Calculated properties

V_O + 1H defect complex in a-InGaZnO4 (3 K/ps quench), mean over sites by DFT-HSE06 (remark: a learned potential made the glass; not checked against measurements; in r2SCAN it would probably ionise first at some sites) => minimum single-hop migration barrier of H among metal sites, q = +1 1.73 eV, minimum barrier for a single hop converting M–H to hydroxyl, q = +1 1.35 eV